Computed values

GFN1-xTB (tight binding) gives trigonal Mo₃WS₃Se₅ in #156 ((0001) plane strained biaxially by -3.6%, remaining dimensions unchanged) (remark: doubtful: it relaxed to a cell whose proportions differ from the given one's by over 8%) a hole effective mass m_h* harmonically averaged over directions of 0.955 m_0, an energy difference ΔE with respect to the unstrained lattice of 29.25 meV per atom and a direction-averaged in-plane stress σ_ip (positive for tension) of -7.404 GPa.